DFT results

compound, space group, method, heat of formation [eV/atom]
Li3Ni5O10, C2/m, r2SCAN+U, -1.23
LiMn4N4, I4/m, r2SCAN meta-GGA, -0.51
As3SeS5I, P-1, r2SCAN+D4, -0.04
Na6Pb3P4S16, R3m, r2SCAN meta-GGA, -0.84
CrB-type scandium monosilicide, -, DFT (PBE), -0.84
Ac2S3, Pnma, r2SCAN+rVV10, -2.56
Hg₂Cs₃Cl₇, #38, HSE06 hybrid DFT, -1.43
AuBe, P213, DFT (PBE), -0.14